Calculated properties

| compound | space group | system | functional | result |
|---|---|---|---|---|
| VNi3P3 | P63/mcm | - | r2SCAN+rVV10 | formation energy from the elements -0.43 eV per atom |
| TeS | P3221 | no spin | r2SCAN+rVV10 | atomic volume 28.6 Å^3/atom |
| Sr2VO4F | P21/c | - | r2SCAN | atomic volume 15.8 Å^3/atom |
| SiB2O5 | P212121 | - | HSE06 | calculated band gap 8.36 eV |
| Ta3Bi | Pm-3n | - | r2SCAN+rVV10 | formation energy from the elements 0.16 eV per atom |
| Nb3Ge5 | I-42m | - | r2SCAN | atomic volume 16.7 Å^3/atom |
| Sc7N | P-3m1 | - | r2SCAN | formation energy from the elements -0.54 eV per atom |
| W3C2 | P63/mcm | - | r2SCAN | magnetization M 0.00 μB per atom |
| Ti5Mn4 | C2/m | - | r2SCAN | magnetization M 0.00 μB per atom |
| Fe4Rh3Ir9 | Pm-3n | - | r2SCAN | K_0 291 GPa |
| Rh2GeS5 | P-6m2 | - | r2SCAN+rVV10 | ρ 5.21 g/cc; decomposition energy (negative if stable) 259 meV atom⁻¹; energy of cohesion 4.18 eV per atom; DOS at the Fermi level 0.24 per eV per atom |
| Ti5Co8Rh2In5 | R-3m | - | r2SCAN | formation energy from the elements -0.31 eV per atom |
| Co2NiP | I-4 | - | r2SCAN+rVV10 | ρ 8.15 g/cc; energy of cohesion 4.93 eV per atom; DOS at the Fermi level 0.459 per eV per atom |
| YGeO3 | P41212 | no spin | r2SCAN | formation energy from the elements -2.77 eV per atom |
| Li7Nb2O9 | P-1 | start: HSE06 | DFT (HSE06) | E_g (HSE06 starting point for G₀W₀) 2.93 eV |
| ZnCrTiSe3S | P4/nmm | - | r2SCAN+rVV10 | largest atomic magnetic moment 3.18 μ_B; saturation magnetization 0.00 T; Fermi-level spin polarization magnitude 0.00 %; magnetic energy difference ΔE = E_other − E_FM (lowest-energy other order) -12 meV per magnetic atom |